the transition state of the gas-phase reaction Mo(cyclo[CH2CHCHCHCHCHCH])(CO)2 + Si(OH)(CH3)(OSiH3)2 → MoH(cyclo[CH2CHCHCHCHCHCH])(OSi(CH3)(OSiH3)2)(CO)2 (singlet path; second reactant: a molecular model of a silanol beside a methyl; surface modeled: a low-k organosilicate) was studied in ωB97X-D3(BJ), where its r(H–O) for the bond being broken equals 1.42 Å, its Mayer bond order for the H-O bond being cleaved equals 0.22, its incipient Mo–H bond distance equals 1.69 Å, its forming-bond Mo-H Mayer BO equals 0.56, its incipient Mo–O bond distance equals 2.19 Å and its forming-bond Mo-O Mayer BO equals 0.37.
Within ωB97X-D3(BJ), the product complex of the gas-phase silylation Pt(acac)2 + SiH2Cl2 → Pt(SiHCl2)(acac) + Hacac (singlet; Hacac: acetylacetone (enol), acac: acetylacetonate) is found to have a H-O bond distance (bond that forms during the reaction) of 0.99 Å and a Mayer bond order of the H–O bond formed in the reaction of 0.80.
the reactant complex of the gas-phase protolysis Ir(acac)(cod) + HCOOH → Ir(HCOO)(cod) + Hacac (singlet; Hacac: acetylacetone (enol), acac: acetylacetonate, cod: 1,5-cyclooctadiene) was studied in ωB97X-D3(BJ), where its H-O bond distance (bond that forms during the reaction) equals 1.71 Å and its Mayer bond order of the H–O bond formed in the reaction equals 0.06.
the reactant complex of the gas-phase protolysis Al(CH3CH(CH3)O)(CH3)2 + CH3CH2OH → Al(CH3CH2O)(CH3)2 + CH3CH(CH3)OH (spin singlet) was studied in ωB97X-D3(BJ), where its H-O bond distance (bond that forms during the reaction) equals 2.10 Å and its Mayer bond order of the H–O bond formed in the reaction equals 0.04.